Relaxed structures from a DFT study of Ba on Hf's site next to N on O's site in HfO2 (P21/c)

They can include metastable forms and reference structures, such as a clean host or a free molecule. Learned potentials proposed many of the starting structures, and made any amorphous part.

A periodic cell (BaHf47NO95, charge +3), relaxed in HSE06:
144
Lattice="-4.2463 10.3485 -5.2284 4.2463 10.3485 5.2284 11.134 -5.1742 -5.2284" pbc="T T T"
Hf 7.712 7.602 -9.006
O 6.308 6.464 -7.999
O 6.472 3.698 -7.925
O 6.725 9.082 -7.707
O 3.435 6.86 -7.049
O 8.5 1.884 -6.925
Hf 0.004 7.986 -6.756
Hf 5.161 7.907 -6.724
Ba 7.917 4.644 -6.45
O 8.509 7.067 -6.501
Hf 7.324 0.204 -6.307
Hf 2.213 5.383 -6.337
Hf 2.234 10.55 -6.342
Hf 7.345 10.562 -6.302
O 9.078 -0.831 -6.057
O 3.88 4.267 -6
O 3.926 9.453 -6.046
O 9.121 9.497 -6.014
O -1.233 9.424 -5.931
O 10.91 -3.84 -5.369
O 5.741 1.265 -5.359
O 10.972 1.264 -5.36
O 0.652 6.501 -5.356
O 5.753 11.721 -5.366
O 10.864 6.514 -5.324
N 8.088 7.22 -5.349
O 0.635 11.659 -5.335
O 10.912 11.695 -5.333
O 5.757 6.579 -5.168
O 6.105 3.701 -5.092
O 1.137 9.023 -5.142
O 6.21 9.127 -5.087
O 8.405 6.338 -4.522
O 2.948 11.238 -4.467
O 8.101 11.27 -4.461
O 8.081 0.89 -4.424
O 2.959 6.041 -4.441
O -2.193 11.238 -4.315
Hf 4.692 4.966 -4.158
Hf 4.633 10.166 -4.158
Hf 9.761 -0.217 -4.133
Hf 9.776 10.137 -4.12
Hf -0.444 10.154 -4.147
Hf 9.792 15.304 -4.119
Hf 10.067 4.949 -3.936
Hf 1.842 7.556 -3.766
Hf 12.073 2.281 -3.699
Hf 6.849 2.353 -3.711
Hf 12.062 7.582 -3.661
Hf 1.796 12.721 -3.733
Hf 6.861 12.733 -3.715
Hf 11.984 12.704 -3.737
O 8.591 3.658 -3.63
Hf 6.719 7.703 -3.588
O 8.642 -1.716 -3.406
O 3.466 3.491 -3.36
O 3.509 8.634 -3.405
O 3.483 13.807 -3.437
O 8.451 13.9 -3.38
O 8.55 8.715 -3.343
O -1.63 13.76 -3.293
O -1.726 8.78 -3.198
O 0.239 6.389 -2.783
O 5.332 1.254 -2.728
O 10.444 1.271 -2.749
O 10.493 6.432 -2.653
O 10.515 11.527 -2.727
O 0.167 11.628 -2.695
O 5.287 11.603 -2.731
O 5.336 16.792 -2.727
O 5.272 6.439 -2.639
O 0.702 9.074 -2.553
O 5.809 -1.253 -2.516
O 0.69 3.911 -2.506
O 5.817 3.922 -2.501
O 10.999 3.893 -2.496
O 10.92 9.044 -2.492
O 5.752 9.1 -2.459
O 0.763 14.315 -2.501
O 5.767 14.269 -2.511
O 12.781 1.68 -1.855
O 7.665 6.816 -1.91
O 7.614 11.986 -1.858
O 2.531 1.673 -1.8
O 7.667 1.746 -1.849
O 2.469 6.884 -1.804
O 12.795 6.893 -1.806
O 2.487 12.062 -1.817
O 2.539 17.247 -1.82
Hf -0.702 7.72 -1.672
Hf -0.883 2.798 -1.539
Hf 4.245 2.782 -1.534
Hf 9.36 2.796 -1.516
Hf 4.179 7.948 -1.471
Hf 9.33 7.985 -1.501
Hf 4.236 13.141 -1.543
Hf 9.248 13.12 -1.53
Hf -0.666 13.283 -1.507
Hf 1.326 0.199 -1.069
Hf 1.404 5.308 -1.086
Hf 6.449 5.386 -1.086
Hf 1.335 10.57 -1.112
Hf 6.423 10.564 -1.053
Hf 1.385 15.805 -1.064
Hf 11.622 5.414 -1.004
O 8.183 4.299 -0.833
O 13.301 4.279 -0.769
O 2.988 9.456 -0.782
O 3.054 14.647 -0.808
O 3.049 4.226 -0.725
O 8.103 9.4 -0.739
O 4.857 6.482 -0.071
O 10.015 6.521 -0.088
O 4.85 11.662 -0.109
O -0.032 9.001 -0.04
O 0.228 3.829 0.102
O 5.374 3.831 0.117
O 10.474 3.864 0.09
O 5.314 9.006 0.13
O 10.496 9.026 0.105
O 0.304 14.224 0.128
O 5.372 14.162 0.095
O 0.259 19.371 0.097
O 2.103 5.99 0.815
O 7.213 6.087 0.771
O 12.353 6.09 0.8
O 1.98 11.153 0.824
O 7.21 11.253 0.777
O 2.139 16.442 0.827
Hf 3.83 15.265 1.033
Hf 3.821 4.94 1.115
Hf 8.913 4.979 1.078
Hf 3.772 10.142 1.104
Hf 8.908 10.125 1.082
Hf 6.014 7.557 1.536
Hf 11.152 7.566 1.545
Hf 6.034 12.716 1.543
O 2.578 8.624 1.802
O 2.635 13.795 1.793
O 7.699 8.684 1.868
O 4.456 6.435 2.525
O 4.444 11.608 2.498
O 4.895 9.104 2.732
Hf 3.354 7.979 3.7

A periodic cell (BaHf47NO95, charge +2, net moment 1 μB), relaxed in HSE06:
144
Lattice="-4.2463 10.3485 -5.2284 4.2463 10.3485 5.2284 11.134 -5.1742 -5.2284" pbc="T T T"
Hf 7.728 7.594 -8.965
O 6.266 6.462 -8.011
O 6.458 3.691 -7.939
O 6.722 9.086 -7.707
O 3.422 6.864 -7.045
O 8.495 1.881 -6.926
Hf -0.001 7.986 -6.751
Hf 5.169 7.894 -6.72
O 8.574 7.051 -6.639
Ba 7.879 4.712 -6.46
Hf 7.328 0.203 -6.306
Hf 2.21 5.383 -6.334
Hf 2.241 10.551 -6.332
Hf 7.347 10.572 -6.311
O 9.09 -0.83 -6.053
O 9.151 9.58 -6.059
O 3.872 4.263 -6.003
O 3.926 9.447 -6.041
O -1.232 9.422 -5.928
O 10.918 -3.839 -5.362
O 5.743 1.26 -5.362
O 10.971 1.274 -5.355
O 0.645 6.502 -5.351
N 8.236 7.318 -5.383
O 5.75 11.722 -5.369
O 11.069 3.848 -5.262
O 10.9 6.515 -5.306
O 0.636 11.66 -5.331
O 10.919 11.709 -5.336
O 5.703 6.572 -5.184
O 6.094 3.695 -5.089
O 1.134 9.021 -5.134
O 6.221 9.122 -5.102
O 8.38 6.279 -4.531
O 2.952 11.236 -4.458
O 8.098 11.278 -4.464
O 8.083 0.885 -4.422
O 2.943 6.029 -4.434
O -2.189 11.233 -4.316
Hf 4.695 4.973 -4.16
Hf 4.647 10.151 -4.159
Hf 9.768 -0.225 -4.128
Hf 9.776 10.144 -4.125
Hf -0.44 10.155 -4.137
Hf 9.785 15.305 -4.124
Hf 10.012 5.002 -3.944
Hf 1.839 7.553 -3.756
Hf 12.059 2.309 -3.699
Hf 6.858 2.354 -3.711
Hf 12.07 7.583 -3.659
Hf 6.792 7.654 -3.669
Hf 1.79 12.721 -3.724
Hf 6.856 12.731 -3.719
Hf 11.984 12.71 -3.735
O 8.59 3.629 -3.597
O 8.635 -1.714 -3.407
O 3.469 3.486 -3.36
O 3.504 8.635 -3.408
O 3.48 13.811 -3.43
O 8.438 13.904 -3.381
O 8.56 8.75 -3.317
O -1.615 13.772 -3.33
O -1.727 8.782 -3.199
O 10.446 1.272 -2.751
O 0.232 6.397 -2.77
O 5.334 1.255 -2.725
O 5.297 6.435 -2.657
O 10.515 11.524 -2.73
O 0.18 11.621 -2.691
O 5.288 11.597 -2.732
O 5.329 16.79 -2.725
O 10.513 6.443 -2.642
O 5.805 -1.253 -2.508
O 0.696 3.917 -2.498
O 5.819 3.92 -2.498
O 10.98 3.912 -2.5
O 10.939 9.045 -2.482
O 0.703 9.071 -2.543
O 5.781 9.08 -2.487
O 0.753 14.311 -2.498
O 5.764 14.267 -2.507
O 12.764 1.718 -1.854
O 7.684 6.81 -1.918
O 7.617 11.98 -1.862
O 2.537 1.674 -1.797
O 7.666 1.739 -1.844
O 2.485 6.879 -1.81
O 12.81 6.891 -1.802
O 2.497 12.058 -1.816
O 2.536 17.238 -1.821
Hf -0.717 7.735 -1.659
Hf -0.871 2.798 -1.528
Hf 4.251 2.787 -1.532
Hf 9.357 2.805 -1.528
Hf 4.208 7.949 -1.496
Hf 9.333 7.992 -1.503
Hf 4.236 13.14 -1.54
Hf 9.247 13.12 -1.531
Hf -0.714 13.272 -1.487
Hf 1.329 0.204 -1.065
Hf 1.407 5.32 -1.077
Hf 6.455 5.394 -1.096
Hf 6.428 10.548 -1.069
Hf 1.34 10.573 -1.104
Hf 1.373 15.793 -1.066
Hf 11.618 5.416 -1.012
O 8.18 4.298 -0.826
O 13.301 4.285 -0.773
O 2.996 9.447 -0.785
O 3.05 14.643 -0.8
O 3.059 4.243 -0.735
O 8.106 9.396 -0.725
O 4.869 6.488 -0.082
O 10.013 6.52 -0.086
O 4.861 11.657 -0.116
O 0.241 3.825 0.12
O 5.378 3.833 0.118
O 10.472 3.865 0.09
O 5.327 9.005 0.119
O 10.498 9.027 0.112
O 0.291 14.225 0.139
O 5.367 14.161 0.1
O 0.261 19.377 0.093
O 2.103 6.01 0.82
O 7.218 6.092 0.768
O 12.344 6.089 0.799
O 2.017 11.172 0.818
O 7.212 11.251 0.775
O 2.135 16.439 0.83
Hf 3.828 15.269 1.041
Hf 3.821 4.941 1.117
Hf 8.912 4.977 1.078
Hf 3.784 10.143 1.096
Hf 8.91 10.127 1.087
Hf 6.017 7.554 1.533
Hf 11.151 7.565 1.548
Hf 6.041 12.716 1.542
O 2.577 8.638 1.8
O 2.643 13.799 1.802
O 7.698 8.685 1.874
O 4.454 6.441 2.519
O 4.454 11.61 2.499
O 4.901 9.106 2.727
Hf 3.355 7.985 3.695

A periodic cell (BaHf47NO95, charge -1), relaxed in HSE06:
144
Lattice="-4.2463 10.3485 -5.2284 4.2463 10.3485 5.2284 11.134 -5.1742 -5.2284" pbc="T T T"
Hf 7.781 7.561 -8.923
O 6.208 6.423 -7.96
O 6.708 3.923 -7.769
O 6.714 9.02 -7.71
O 8.507 1.734 -7.017
O 3.371 6.931 -7.014
O 8.524 6.916 -7.039
Hf 5.097 2.829 -6.812
Hf -0.066 7.947 -6.763
Hf 5.148 7.953 -6.76
Hf 7.359 0.198 -6.342
Hf 2.184 5.391 -6.317
Hf 7.363 5.399 -6.347
Hf 7.407 10.554 -6.31
O 9.068 -0.888 -6.052
O 9.111 4.372 -6.131
O 4.032 9.571 -6.064
Hf 2.181 10.305 -6.078
O 3.88 4.295 -6.036
O -1.194 9.485 -6.024
O 9.099 9.464 -6.034
O 5.781 1.329 -5.438
O 10.895 1.324 -5.354
O 5.761 6.49 -5.365
O 10.927 11.68 -5.359
O 10.898 -3.84 -5.347
O 0.605 6.482 -5.339
O 10.898 6.501 -5.323
O 6.178 3.899 -5.231
O 0.591 11.608 -5.248
O 1.044 8.935 -5.069
O 6.264 8.956 -5.109
O 5.963 11.491 -5.134
O 6.283 14.254 -4.999
O 3.077 11.325 -4.513
O 8.094 0.854 -4.426
O 2.93 6.062 -4.428
O 8.08 6.051 -4.443
O -2.216 11.182 -4.388
O 8.235 11.298 -4.447
Hf 9.827 -0.239 -4.153
Hf 4.652 5.003 -4.155
Hf 9.805 15.322 -4.174
Hf 9.815 4.93 -4.141
Hf -0.51 10.138 -4.1
Hf 4.769 10.131 -4.089
Hf 9.834 10.137 -4.145
Hf 6.894 2.441 -3.974
Hf 11.998 2.383 -3.672
O 8.547 3.456 -3.709
Hf 1.75 7.507 -3.66
Hf 6.925 7.538 -3.717
Hf 12.013 7.517 -3.684
Hf 1.761 12.721 -3.693
Hf 6.916 12.733 -3.706
Hf 12.024 12.719 -3.718
O 8.63 -1.717 -3.412
O 3.475 3.51 -3.39
O -1.621 8.571 -3.44
O 3.445 8.675 -3.441
O 8.63 8.654 -3.422
O -1.616 13.792 -3.425
O 3.492 13.805 -3.447
O 8.631 13.835 -3.421
O 5.192 1.406 -2.893
O 10.594 1.098 -2.771
O 5.29 6.523 -2.764
O 10.484 11.6 -2.751
O 0.197 6.405 -2.715
O 10.402 6.441 -2.715
O 0.191 11.594 -2.691
O 5.315 11.625 -2.676
O 5.32 16.807 -2.723
O 10.998 3.961 -2.604
O 5.79 4.06 -2.579
O 5.749 -1.213 -2.485
O 0.666 3.905 -2.486
O 0.673 9.09 -2.502
O 5.804 9.133 -2.496
O 10.948 9.082 -2.498
O 0.692 14.253 -2.514
O 5.78 14.271 -2.458
N 6.44 1.586 -2.115
O 2.554 1.723 -1.79
O 12.8 1.718 -1.813
O 12.748 6.845 -1.818
O 2.514 6.887 -1.807
O 7.585 6.998 -1.799
O 2.52 12.04 -1.845
O 7.653 12.055 -1.83
O 2.472 17.259 -1.783
Hf -0.919 2.768 -1.539
Hf 4.335 2.82 -1.525
Hf -0.894 7.97 -1.522
Hf 4.224 7.998 -1.543
Hf 9.364 7.968 -1.537
Hf -0.875 13.135 -1.523
Hf 4.236 13.151 -1.526
Ba 8.88 2.462 -1.408
Hf 1.349 0.23 -1.093
Hf 11.51 5.303 -1.093
Hf 1.342 5.372 -1.068
Hf 6.438 5.465 -1.089
Hf 1.321 10.55 -1.08
Hf 6.451 10.593 -1.07
Hf 1.327 15.722 -1.086
O 3.08 4.295 -0.805
O 13.293 4.297 -0.806
O 8.17 4.62 -0.797
O 3.052 9.49 -0.808
O 8.172 9.48 -0.798
O 3.05 14.647 -0.809
O 4.84 6.543 -0.113
O 10.02 6.544 -0.097
O 4.894 11.694 -0.092
O 0.249 3.835 0.114
O 5.395 3.836 0.097
O 0.244 9 0.073
O 5.363 9.039 0.107
O 10.495 9.027 0.116
O 0.266 14.173 0.106
O 5.358 14.193 0.136
O 0.241 19.364 0.094
O 2.078 6.033 0.798
O 12.343 6.069 0.805
O 2.078 11.22 0.792
O 7.23 11.249 0.8
O 2.061 16.357 0.822
O 7.128 6.085 0.876
Hf 8.895 10.076 1.045
Hf 3.784 4.962 1.075
Hf 8.892 5.001 1.075
Hf 3.788 10.14 1.089
Hf 3.782 15.286 1.095
Hf 11.166 7.54 1.522
Hf 5.963 7.564 1.531
Hf 6.044 12.745 1.561
O 2.641 8.617 1.796
O 7.707 8.636 1.811
O 2.607 13.774 1.805
O 4.435 6.418 2.501
O 4.464 11.604 2.508
O 4.928 9.112 2.731
Hf 3.355 7.983 3.699

A periodic cell (BaHf47NO95, charge +3), relaxed in DD-r2SCAN (22% exact exchange):
144
Lattice="-4.2408 10.328 -5.2028 4.2408 10.328 5.2028 11.0645 -5.164 -5.2028" pbc="T T T"
Hf 7.648 7.589 -8.956
O 6.426 3.7 -7.886
O 6.246 6.453 -7.949
O 6.675 9.069 -7.672
O 3.38 6.871 -6.994
O 8.427 1.895 -6.875
Hf 5.115 7.891 -6.69
Hf -0.015 7.968 -6.721
O 8.439 7.074 -6.472
Ba 7.885 4.646 -6.431
Hf 7.269 0.205 -6.275
Hf 2.181 5.37 -6.304
Hf 2.203 10.53 -6.311
Hf 7.287 10.542 -6.27
O 9.031 -0.807 -6.045
O 3.859 4.282 -5.99
O 3.901 9.457 -6.032
O 9.064 9.49 -5.995
O -1.231 9.429 -5.922
O 10.833 -3.83 -5.333
O 5.692 1.267 -5.327
O 10.893 1.264 -5.326
O 0.625 6.492 -5.322
O 10.783 6.503 -5.299
N 8.025 7.214 -5.32
O 0.61 11.641 -5.307
O 5.7 11.7 -5.332
O 10.834 11.672 -5.302
O 6.07 3.697 -5.073
O 5.713 6.567 -5.143
O 1.121 9.003 -5.119
O 6.166 9.107 -5.063
O 8.345 6.328 -4.501
O 8.018 0.875 -4.386
O 2.917 6.009 -4.398
O 2.901 11.195 -4.423
O 8.035 11.233 -4.422
O -2.209 11.196 -4.27
Hf 9.705 -0.212 -4.111
Hf 4.66 4.96 -4.14
Hf -0.451 10.136 -4.128
Hf 9.717 10.122 -4.099
Hf 4.598 10.15 -4.134
Hf 9.734 15.279 -4.096
Hf 10.004 4.949 -3.918
Hf 11.997 2.284 -3.683
Hf 6.805 2.355 -3.693
Hf 1.821 7.543 -3.746
Hf 1.774 12.7 -3.714
Hf 6.812 12.712 -3.694
Hf 11.911 12.68 -3.72
O 8.542 3.646 -3.617
Hf 11.99 7.572 -3.643
Hf 6.674 7.691 -3.569
O 8.603 -1.731 -3.408
O 3.452 3.465 -3.362
O 3.495 8.598 -3.404
O 3.469 13.761 -3.434
O 8.415 13.852 -3.383
O 8.507 8.687 -3.336
O -1.624 13.721 -3.29
O -1.714 8.737 -3.208
O 0.226 6.372 -2.762
O 5.292 1.253 -2.711
O 10.375 1.271 -2.73
O 10.444 11.51 -2.706
O 0.152 11.602 -2.679
O 5.244 11.579 -2.71
O 5.294 16.759 -2.708
O 5.232 6.427 -2.623
O 10.425 6.423 -2.636
O 5.777 -1.245 -2.507
O 0.683 3.906 -2.496
O 5.786 3.919 -2.493
O 10.942 3.891 -2.488
O 10.866 9.034 -2.484
O 0.693 9.059 -2.54
O 5.736 14.244 -2.501
O 0.755 14.289 -2.494
O 5.718 9.088 -2.446
O 7.612 6.816 -1.886
O 2.496 1.694 -1.77
O 12.696 1.699 -1.829
O 7.611 1.761 -1.823
O 2.433 6.896 -1.772
O 12.71 6.904 -1.777
O 7.555 11.986 -1.828
O 2.449 12.065 -1.784
O 2.502 17.237 -1.789
Hf -0.706 7.704 -1.658
Hf -0.883 2.791 -1.527
Hf 4.22 2.776 -1.527
Hf 9.31 2.792 -1.506
Hf 4.153 7.933 -1.46
Hf 9.283 7.97 -1.491
Hf 4.21 13.114 -1.532
Hf 9.206 13.094 -1.521
Hf -0.666 13.255 -1.501
Hf 1.312 0.197 -1.063
Hf 1.389 5.297 -1.081
Hf 6.411 5.373 -1.079
Hf 1.321 10.546 -1.107
Hf 1.372 15.77 -1.06
Hf 11.56 5.402 -0.999
Hf 6.385 10.543 -1.045
O 8.15 4.31 -0.839
O 13.248 4.294 -0.784
O 2.987 9.466 -0.797
O 3.051 14.641 -0.82
O 3.047 4.244 -0.741
O 8.071 9.4 -0.748
O 4.826 6.475 -0.066
O 9.959 6.512 -0.082
O 4.816 11.644 -0.1
O -0.025 8.984 -0.038
O 0.233 3.82 0.098
O 5.352 3.823 0.114
O 10.427 3.856 0.087
O 5.291 8.99 0.129
O 10.451 9.01 0.102
O 5.352 14.134 0.092
O 0.307 14.194 0.123
O 0.262 19.329 0.093
O 2.076 5.96 0.831
O 7.164 6.058 0.788
O 12.278 6.058 0.816
O 1.947 11.105 0.844
O 7.16 11.211 0.796
O 2.115 16.387 0.842
Hf 3.815 15.239 1.031
Hf 3.804 4.938 1.11
Hf 8.872 4.973 1.076
Hf 3.754 10.128 1.102
Hf 8.868 10.11 1.079
Hf 5.985 7.548 1.53
Hf 11.1 7.556 1.537
Hf 6.005 12.696 1.536
O 2.586 8.585 1.773
O 7.681 8.646 1.842
O 2.644 13.742 1.765
O 4.433 6.421 2.517
O 4.421 11.584 2.495
O 4.883 9.089 2.716
Hf 3.347 7.96 3.683

A periodic cell (BaHf47NO95, charge +2, net moment 1 μB), relaxed in DD-r2SCAN (22% exact exchange):
144
Lattice="-4.2408 10.328 -5.2028 4.2408 10.328 5.2028 11.0645 -5.164 -5.2028" pbc="T T T"
Hf 7.664 7.58 -8.918
O 6.203 6.451 -7.965
O 6.412 3.694 -7.901
O 6.67 9.073 -7.674
O 3.367 6.875 -6.994
O 8.422 1.894 -6.879
Hf 5.121 7.88 -6.689
Hf -0.02 7.968 -6.72
O 8.505 7.052 -6.624
Ba 7.851 4.705 -6.439
Hf 7.274 0.204 -6.278
Hf 2.178 5.371 -6.305
Hf 2.209 10.531 -6.305
Hf 7.289 10.551 -6.282
O 9.042 -0.805 -6.045
O 3.849 4.278 -5.996
O 3.9 9.451 -6.031
O 9.093 9.568 -6.042
O -1.231 9.427 -5.922
N 8.166 7.312 -5.369
O 10.842 -3.829 -5.33
O 5.693 1.262 -5.334
O 10.892 1.276 -5.325
O 0.618 6.493 -5.321
O 10.818 6.507 -5.286
O 0.61 11.643 -5.306
O 5.697 11.701 -5.339
O 10.841 11.686 -5.308
O 11.005 3.844 -5.239
O 5.656 6.563 -5.161
O 6.056 3.691 -5.073
O 1.118 9.002 -5.115
O 6.175 9.105 -5.08
O 8.315 6.275 -4.511
O 8.019 0.87 -4.387
O 2.901 5.998 -4.396
O 2.906 11.195 -4.42
O 8.032 11.241 -4.43
O -2.205 11.192 -4.277
Hf 9.712 -0.219 -4.109
Hf 4.662 4.967 -4.145
Hf -0.447 10.138 -4.123
Hf 4.612 10.137 -4.138
Hf 9.717 10.129 -4.107
Hf 9.726 15.281 -4.103
Hf 9.947 5.004 -3.929
Hf 11.982 2.313 -3.686
Hf 6.811 2.357 -3.697
Hf 1.817 7.541 -3.74
Hf 6.744 7.643 -3.652
Hf 1.768 12.702 -3.709
Hf 6.807 12.71 -3.702
Hf 11.911 12.687 -3.722
O 8.54 3.618 -3.591
Hf 11.998 7.574 -3.645
O 8.595 -1.727 -3.413
O 3.454 3.461 -3.365
O 3.489 8.601 -3.41
O 3.466 13.766 -3.431
O 8.402 13.856 -3.387
O 8.516 8.723 -3.313
O -1.607 13.734 -3.333
O -1.714 8.739 -3.212
O 0.218 6.381 -2.753
O 5.293 1.255 -2.711
O 10.377 1.272 -2.736
O 10.443 11.509 -2.712
O 0.164 11.596 -2.68
O 5.245 11.574 -2.715
O 5.287 16.758 -2.709
O 5.257 6.424 -2.644
O 10.445 6.435 -2.629
O 5.773 -1.245 -2.503
O 0.689 3.912 -2.492
O 5.787 3.918 -2.494
O 10.921 3.911 -2.496
O 10.883 9.037 -2.478
O 0.694 9.056 -2.534
O 5.747 9.069 -2.477
O 5.734 14.243 -2.501
O 0.747 14.286 -2.495
O 7.631 6.811 -1.898
O 2.502 1.695 -1.771
O 12.68 1.736 -1.831
O 7.609 1.756 -1.822
O 2.45 6.891 -1.783
O 12.725 6.903 -1.776
O 7.558 11.979 -1.837
O 2.46 12.059 -1.788
O 2.501 17.228 -1.794
Hf -0.721 7.72 -1.649
Hf -0.871 2.792 -1.519
Hf 4.225 2.782 -1.528
Hf 9.307 2.801 -1.521
Hf 4.181 7.935 -1.488
Hf 9.284 7.978 -1.497
Hf 4.209 13.113 -1.533
Hf 9.204 13.094 -1.526
Hf -0.713 13.245 -1.488
Hf 1.315 0.203 -1.062
Hf 1.391 5.309 -1.074
Hf 6.416 5.382 -1.093
Hf 1.325 10.55 -1.102
Hf 6.389 10.528 -1.065
Hf 1.361 15.759 -1.065
Hf 11.555 5.404 -1.011
O 3.056 4.262 -0.755
O 8.147 4.309 -0.837
O 13.248 4.301 -0.792
O 2.994 9.455 -0.802
O 3.046 14.637 -0.815
O 8.072 9.396 -0.737
O 4.838 6.481 -0.081
O 9.956 6.513 -0.084
O 4.827 11.64 -0.11
O 0.246 3.817 0.114
O 5.356 3.826 0.11
O 10.426 3.858 0.083
O 5.303 8.989 0.115
O 10.453 9.011 0.104
O 5.346 14.134 0.093
O 0.294 14.196 0.13
O 0.263 19.336 0.086
O 2.077 5.983 0.831
O 7.169 6.064 0.78
O 12.269 6.057 0.812
O 1.983 11.125 0.835
O 7.162 11.211 0.789
O 2.11 16.385 0.842
Hf 3.812 15.243 1.036
Hf 3.804 4.94 1.108
Hf 8.872 4.973 1.073
Hf 3.765 10.129 1.091
Hf 8.87 10.113 1.081
Hf 5.988 7.546 1.524
Hf 11.098 7.556 1.537
Hf 6.011 12.696 1.532
O 2.584 8.601 1.769
O 7.678 8.649 1.846
O 2.65 13.749 1.771
O 4.432 6.428 2.509
O 4.429 11.587 2.492
O 4.888 9.092 2.708
Hf 3.347 7.968 3.675

A periodic cell (BaHf47NO95, charge -1), relaxed in DD-r2SCAN (22% exact exchange):
144
Lattice="-4.2408 10.328 -5.2028 4.2408 10.328 5.2028 11.0645 -5.164 -5.2028" pbc="T T T"
Hf 7.718 7.554 -8.878
O 6.15 6.413 -7.913
O 6.662 3.924 -7.735
O 6.665 9.01 -7.676
O 8.427 1.763 -6.956
O 3.318 6.947 -6.955
O 8.445 6.934 -6.981
Hf 5.056 2.824 -6.778
Hf -0.083 7.931 -6.725
Hf 5.106 7.939 -6.725
Hf 7.305 0.198 -6.309
Hf 2.155 5.38 -6.284
Hf 7.311 5.389 -6.316
Hf 7.349 10.534 -6.278
O 9.072 4.398 -6.126
O 4.012 9.58 -6.056
Hf 2.156 10.283 -6.054
O 9.025 -0.858 -6.043
O 3.861 4.313 -6.026
O -1.19 9.49 -6.01
O 9.058 9.475 -6.024
O 5.729 1.331 -5.401
O 10.826 -3.826 -5.314
O 10.822 1.328 -5.319
O 0.581 6.474 -5.305
O 5.714 6.485 -5.331
O 10.824 6.494 -5.289
O 10.852 11.663 -5.325
O 6.141 3.893 -5.21
O 0.567 11.59 -5.218
O 6.227 8.943 -5.088
O 5.915 11.477 -5.106
O 1.028 8.917 -5.046
O 6.244 14.228 -4.978
O 3.035 11.283 -4.471
O 8.024 0.83 -4.386
O 2.889 6.03 -4.385
O 8.012 6.016 -4.397
O 8.167 11.254 -4.4
O -2.234 11.139 -4.341
Hf 9.747 15.299 -4.15
Hf 9.768 -0.229 -4.129
Hf 9.758 4.929 -4.119
Hf 4.623 4.999 -4.135
Hf -0.518 10.122 -4.075
Hf 4.736 10.116 -4.068
Hf 9.779 10.122 -4.123
Hf 6.849 2.44 -3.954
O 8.524 3.417 -3.729
Hf 6.88 7.53 -3.696
Hf 11.945 7.509 -3.664
Hf 1.74 12.701 -3.675
Hf 6.87 12.714 -3.686
Hf 11.955 12.701 -3.699
Hf 11.926 2.384 -3.649
Hf 1.729 7.497 -3.64
O 3.483 13.757 -3.454
O 8.594 -1.733 -3.413
O 3.468 3.485 -3.391
O -1.604 8.531 -3.441
O 3.433 8.641 -3.442
O 8.597 8.614 -3.425
O -1.599 13.744 -3.428
O 8.597 13.788 -3.423
O 5.152 1.39 -2.864
O 10.529 1.1 -2.75
O 0.181 6.394 -2.692
O 10.34 6.429 -2.694
O 5.252 6.506 -2.742
O 0.178 11.572 -2.671
O 5.277 11.6 -2.657
O 10.421 11.579 -2.729
O 5.281 16.771 -2.702
O 10.939 3.959 -2.589
O 5.774 4.052 -2.576
O 5.725 -1.211 -2.478
O 0.665 3.904 -2.477
O 0.671 9.077 -2.491
O 5.776 9.117 -2.488
O 10.894 9.07 -2.489
O 0.689 14.231 -2.506
O 5.752 14.247 -2.45
N 6.402 1.594 -2.093
O 2.524 1.744 -1.759
O 12.718 1.74 -1.781
O 2.484 6.897 -1.778
O 12.669 6.858 -1.787
O 7.524 7.016 -1.767
O 2.489 12.041 -1.816
O 7.596 12.058 -1.798
O 2.44 17.251 -1.752
Hf -0.915 2.764 -1.529
Hf 4.313 2.813 -1.515
Hf -0.893 7.956 -1.509
Hf 4.202 7.982 -1.532
Hf 9.316 7.952 -1.527
Hf -0.873 13.11 -1.512
Hf 4.213 13.125 -1.517
Ba 8.819 2.464 -1.392
Hf 1.339 0.229 -1.085
Hf 11.451 5.295 -1.084
Hf 1.333 5.362 -1.061
Hf 6.405 5.454 -1.085
Hf 1.311 10.53 -1.072
Hf 6.416 10.571 -1.064
Hf 1.317 15.691 -1.08
O 3.08 4.312 -0.817
O 13.242 4.315 -0.818
O 8.153 4.648 -0.818
O 3.051 9.495 -0.821
O 8.148 9.488 -0.813
O 3.049 14.644 -0.823
O 4.814 6.535 -0.106
O 9.968 6.541 -0.086
O 4.865 11.677 -0.085
O 0.255 3.829 0.11
O 5.381 3.83 0.091
O 0.251 8.985 0.073
O 5.345 9.021 0.103
O 10.453 9.011 0.11
O 0.275 14.145 0.101
O 5.34 14.167 0.132
O 0.248 19.327 0.09
O 2.06 6.005 0.815
O 12.272 6.04 0.825
O 2.057 11.179 0.809
O 7.184 11.208 0.817
O 2.037 16.304 0.842
O 7.079 6.045 0.894
Hf 8.86 10.064 1.041
Hf 3.773 4.959 1.072
Hf 8.855 4.998 1.072
Hf 3.776 10.126 1.087
Hf 3.769 15.263 1.094
Hf 11.114 7.534 1.518
Hf 5.94 7.554 1.524
Hf 6.019 12.726 1.555
O 2.647 8.584 1.772
O 7.693 8.599 1.785
O 2.618 13.728 1.779
O 4.416 6.408 2.496
O 4.446 11.583 2.503
O 4.92 9.099 2.713
Hf 3.351 7.968 3.684
